Computed values

formula  symmetry  theory  D(E) averaged from about 0.4 eV below to about 0.4 eV above E_F [states/eV per atom]  La₂Mg₅Si₃–Ba₂Mg₅Si₃ mixing energy (P4mm endmembers as reference) [meV per atom]
orthorhombic BaLaMg₅Si₃  Imm2, No. 44  DFT-PBEsol  0.411  20.38